InAl2B2As5 (Cm, no. 8)
functional: r2SCAN
direction-averaged hole mass mh (harmonic mean): 0.342 m_e

MgInSiN3 (Cc, no. 9)
functional: mTASK
direction-averaged hole mass mh (harmonic mean): 0.984 m_e

YBO2Se (Cmc2_1, no. 36)
functional: PBEsol
remark: doubtful
direction-averaged hole mass mh (harmonic mean): 0.670 m_e

BeZn2SeTe2 (P3m1, no. 156)
functional: r2SCAN+SOC
direction-averaged hole mass mh (harmonic mean): 0.248 m_e

Al2SiTe (I-42d, no. 122)
functional: optB88-vdW
direction-averaged hole mass mh (harmonic mean): 0.260 m_e

GeO (Pca21)
functional: r2SCAN+rVV10
direction-averaged hole mass mh (harmonic mean): 1.042 m_e

AgAlS2O8 (C2/m, no. 12)
functional: PBEsol
remark: doubtful
direction-averaged hole mass mh (harmonic mean): 3.354 m_e

Mg3LuSc2N3O3 (C2/m, no. 12)
functional: r2SCAN
direction-averaged hole mass mh (harmonic mean): 0.319 m_e
G_VRH: 141.3 GPa
Young's modulus (Voigt–Reuss–Hill average): 336.5 GPa
mixing energy relative to MgScNO and MgLuNO in the P4/mmm structure: 7.764 meV atom⁻¹
VRH Poisson's ratio: 0.191
isotropic aggregate VP: 8.289 km/s